Simulation summary

| Compound | Space group | Functional | Result |
|---|---|---|---|
| Ni2Mn3O6 | C2 | r2SCAN+U | largest atomic magnetic moment 4.16 μB |
| ditellurium bromide (Te2Br) | Pmmn | diffusion Monte Carlo on cohesion (with LDA's fixed nodes, against r2SCAN) | diffusion Monte Carlo correction to the cohesive energy 0.01 eV/atom |